Sc3AlN4 (R-3m) (+1.5% biaxial strain in the (10-10) plane) was studied in PBE, where its theoretical direct band gap equals 1.454 eV.